Calculated properties

Task: estimate the PBE+D3(BJ) result for ordered K$_{0.25}$Na$_{0.75}$H (Pm-3m).
Answer: volume 16 Å³ per atom